Within HSE06@PBE, Cd3ZnSe4 (P3m1) (-2.25% biaxial strain in the (0001) plane, other dimensions held) is found to have a calculated smallest direct gap of 1.554 eV.